First-principles data

CO2 adsorbed on a free monolayer of h-BN, coverage 0.74 per nm², intact; RPBE-D3//r²SCAN+rVV10 (remark: not checked against measurements); adsorbate binding energy E$_b$ (more negative = stronger binding): -0.16 eV
SiH$_4$/TiSi$_2$(021) adsorption system (C49 phase, Si outermost layer, axes ordered a < c < b); r²SCAN+rVV10//rev-vdW-DF2 (remark: the same calculation in rev-vdW-DF2 missed its lab check); adsorption energy ΔE$_{ads}$ (exothermic negative): -0.21 eV
SiH2(NMe2)2 adsorbed on hydroxylated anatase TiO2(001), with 4.7 terminal OH per nm², non-dissociative adsorption, θ = 0.78 nm⁻²; ωB97M-V//r²SCAN+rVV10 (remark: not checked against measurements; the real surface's reconstruction is left out); adsorbate binding energy E$_b$ (more negative = stronger binding): -1.55 eV
CHCCCH* on Mo(110); rev-vdW-DF2 (remark: this method missed its lab check); adsorption energy ΔE$_{ads}$ (exothermic negative): -5.81 eV; energy of formation from CH$_4$(g) and H$_2$(g): 3.05 eV
HCl/CoSi$_2$(111) (Si termination, SiCl precoverage 5.4 nm⁻²), supercell area of 1.12 nm²; rev-vdW-DF2 (remark: this method missed its lab check on clean surfaces); adsorption energy ΔE$_{ads}$ (exothermic negative): -0.31 eV; ΔE$_{ads}$ relative to the clean surface (positive = weaker adsorption): -0.09 eV
HCp adsorbed on the platinum (111) surface; optB88-vdW//rev-vdW-DF2 (remark: the same calculation in rev-vdW-DF2 missed its lab check); adsorption energy ΔE$_{ads}$ (exothermic negative): -2.25 eV; energy of formation from CH$_4$(g) and H$_2$(g): 3.72 eV
Sn(NMe2)4 adsorbed on a free monolayer of MoS2, coverage 0.72 per nm², intact; RPBE-D3//r²SCAN+rVV10 (remark: not checked against measurements); adsorbate binding energy E$_b$ (more negative = stronger binding): -0.82 eV
AsH$_3$ on hydroxylated monoclinic HfO$_2$($\bar{1}$11) with 2.3 terminal and 2.3 bridging OH per nm², non-dissociative adsorption, θ = 0.76 nm⁻²; RPBE-D3//r²SCAN+rVV10 (remark: not checked against measurements); adsorbate binding energy E$_b$ (more negative = stronger binding): -0.59 eV
(CH3)2NNH2 adsorbed on Ir(111); r²SCAN+rVV10//rev-vdW-DF2 (remark: the same calculation in rev-vdW-DF2 missed its lab check); adsorption energy ΔE$_{ads}$ (exothermic negative): -2.19 eV; ΔE$_{form}$ with CH$_4$, NH$_3$ and H$_2$ gases as the energy reference: 1.56 eV
AlMe2Cl adsorbed on bare Si(111), with adatoms and rest atoms (2×2), coverage 0.65 per nm², intact; ωB97M-V//r²SCAN+rVV10 (remark: the same calculation in r2SCAN+rVV10 missed its lab check; partly dissociated, with a bond stretched by over 18%; counts from the monomer, though the vapour can be largely dimers; at best metastable, as a reacted form is lower in r2SCAN+rVV10); adsorbate binding energy E$_b$ (more negative = stronger binding): -1.66 eV
Co(acac)2 adsorbed on α-cristobalite SiO2(101) with 4.9 single silanols per nm², non-dissociative adsorption, θ = 0.61 nm⁻²; rev-vdW-DF2//r²SCAN+rVV10 (remark: the same calculation in r2SCAN+rVV10 missed its lab check); adsorbate binding energy E$_b$ (more negative = stronger binding): -1.19 eV
atomic F adsorbed on clean Ni(100), 1.04/nm² coverage; vdW-DF2 (remark: the same calculation in r2SCAN+rVV10 missed its lab check); adsorbate binding energy E$_b$ (more negative = stronger binding): -4.18 eV; adsorption energy E$_{ads}$, with ½ E(F$_2$) as the adsorbate reference: -3.27 eV
TaCp(CO)4 adsorbed on Si-terminated TaSi2(10-12); optB88-vdW//rev-vdW-DF2 (remark: the same calculation in rev-vdW-DF2 missed its lab check; the surface itself rearranges); adsorption energy ΔE$_{ads}$ (exothermic negative): -1.20 eV; energy of formation from Ta(s), CH$_4$(g), H$_2$O(g) and H$_2$(g): 11.31 eV
H2O adsorbed on Rh(111) precovered with 9.9 CO per nm², 1.01 nm² cell; r²SCAN+rVV10//rev-vdW-DF2 (remark: the same calculation in rev-vdW-DF2 missed its lab check on clean surfaces; the slab's lower magnetic state isn't used); adsorption energy ΔE$_{ads}$ (exothermic negative): -1.02 eV; ΔE$_{ads}$ relative to the clean surface (positive = weaker adsorption): -0.38 eV
(benzene)(1,3-cyclohexadiene)ruthenium adsorbed on hydroxylated monoclinic ZrO2(-111), with 4.5 bridging OH per nm², non-dissociative adsorption, θ = 0.75 nm⁻²; rev-vdW-DF2//r²SCAN+rVV10 (remark: not checked against measurements); adsorbate binding energy E$_b$ (more negative = stronger binding): -0.76 eV
TaCl$_5$ adsorption on Ge(100)-2×1 with a single H on each atom of every dimer, non-dissociative adsorption, θ = 0.78 nm⁻²; r²SCAN+rVV10 (remark: not checked against measurements); adsorbate binding energy E$_b$ (more negative = stronger binding): -0.83 eV